Calculated properties

| crystal | symmetry | method | volume [Å³/atom] |
|---|---|---|---|
| CuCdSi3As5 | #9 | r2SCAN+rVV10 | 21.6 |
| CuPd2F6 | #61 | r2SCAN+rVV10 | 11.7 |
| AgAsSe3 | #4 | r2SCAN+rVV10 | 27.2 |
| BaTeO2(SO4) | P212121 | r²SCAN | 18.4 |